Computed values

formula, space group, system, method, remark, result
TaGeSe₂, P6₃/mmc, -, HSE06 hybrid DFT, without LO-TO splitting, highest zone-center phonon frequency 293 cm-1
CdSr₂GeN, P2₁/m, lattice fixed to that of Sr₂ZnGeN, r2SCAN meta-GGA, -, bulk modulus 66 GPa
Sn₄TaS₆Se₄, P3m1, -, r2SCAN+D3(BJ), -, density 5.485 g/cm³; mean distance to the nearest neighbour 2.594 Å; lattice constant a 3.664 Å; lattice constant c 30.30 Å; mean distance from the Ta site to its 6 nearest neighbours 2.576 Å
Pd4In3Sb, Cmmm, -, PET-OMat-S (machine-learned potential), -, volume 20.2 Å³/atom
CuFeGe, Cmcm, lattice fixed to that of FeCuSi, GAM, -, net magnetic moment 0.00 μB/atom
OsCrKO₆, P312, -, GGA-PBEsol, doubtful, volume 14.6 Å³/atom
Sn₂TaZrS₈, P2/m, "(100) biaxial strain, ε = +1.2%", HSE06+D3(BJ), -, calculated band gap 0.00 eV
W3NbSi8, Cmmm, -, MACE-MPA-0 (machine-learned potential), -, bulk modulus 274 GPa
SnSb₃, R3̄m, -, TASK, -, calculated band gap 0.00 eV
AlGa₄In₃P₈, Pm, -, DFT-LDA, -, volume 21.6 Å³/atom
Os₂PO₅, I4₁/amd, -, GGA-PBEsol, -, volume 11.6 Å³/atom
Cr2NiGe, P4/mmm, -, DFT-LDA, -, formation energy -0.05 eV/atom
GaY2N3, Amm2, -, PET-MAD-S 1.6 (machine-learned potential), -, volume 15.3 Å³/atom
KRbH₂S₂O₆, P1, uniaxial [001] strain of -3%, mBEEF, -, calculated band gap 5.58 eV
Pb4Sn3Se2Te5, R3m, -, N12, doubtful: it includes the strain energy of another functional's geometry, formation energy -0.33 eV/atom
Ag₃RhSr₄, R3̄m, lattice fixed to that of Ca₄RhAg₃, DFT-LDA, -, density of states within about 0.2 eV of the Fermi level 0.508 states/eV per atom